WSSe, freestanding sheet by DFT (r2SCAN) (remark: doubtful) → IP 5.98 eV
NaNbCl6 in P21/c, sheet, 1 layer by HSE06@PBE → IP 8.61 eV